Computed values

amorphous InGaZnO4 of low density (5.53 g/cm³), O atom (neighbours Ga at 1.84 Å (which has 5 O), In at 2.10 Å (5 O), In at 2.15 Å (6 O)), defect-free, quenched sample 2, 1 eV broadening, energy scale calibrated to ZnO's measured peak; LAK with a full core hole on r2SCAN geometries (remark: such values missed their lab check; a learned potential made the glass); O K-edge absorption threshold (taken at a cross-section of 0.25 Mb): 531.61 eV; O K-edge XAS centroid (528–548 eV): 538.58 eV; photon energy of the 1st of 5 absorption maxima at the oxygen K edge: 532.9 eV; energy of the 2nd of 5 maxima in the oxygen K-edge X-ray absorption spectrum: 534.3 eV; O K-edge photoabsorption peak location (no. 3 of 5): 539.0 eV; location of the 4th of 5 maxima in the O K-edge absorption cross-section: 543.4 eV
freestanding HfO2 membrane with (101) faces and 8 cation layers, derived from the polar oIII polymorph (Pca2_1), polar axis c, in-plane lattice relaxed, with areas as cut, with 1 × (OH⁻ added on the positive face and H⁺ added on the negative face) per 36 Å² cell; r2SCAN+rVV10 (remark: not checked against measurements); deviation of the cation interplanar spacing d_7,8 from its bulk value (planes indexed from the surface with positive polarization charge): -10.0 %
amorphous SiO2 with 4.1 OH per nm², reaction O-H* + RuO4 → O-RuO3(OH)* at a full inhibitor layer of butanoic acid (bound by nPrCOOH + OH* → C4H7O2* + H2O; 3.4 per nm²), less one molecule per cell,, 1.45 nm² cell; rev-vdW-DF2//r2SCAN+rVV10 (remark: not checked against measurements; one patch of a glass that a learned potential made; the slab has a lower form); apparent barrier (transition state vs. separated reactants): 0.77 eV; activation barrier relative to the adsorbed state: 1.16 eV; ΔETS = ETS(with inhibitor) − ETS(without inhibitor), best site on each surface: 0.06 eV; ΔE_rxn (separated reactants → adsorbed products): 0.74 eV
clean Ru(0001) surface, bis(2,4-dimethylpentadienyl)ruthenium adsorbed on a full inhibitor layer of bis(dimethylamino)dimethylsilane (bound by SiMe2(NMe2)2 → SiC6H17N2* + ½ H2; 1.9 per nm²), cell footprint 1.57 nm²; transition-state theory on optB88-vdW//r2SCAN+rVV10 (remark: not checked against measurements; with estimated vibrations); kB T² d ln k_des/dT for molecular desorption at 250 °C: 0.83 eV; log10 of the rate coefficient for molecular desorption in s⁻¹ at 150 °C: 9.1; log10 of the rate coefficient for molecular desorption in s⁻¹ at 250 °C: 11.0; log10 of the rate coefficient for molecular desorption in s⁻¹ at 350 °C: 12.2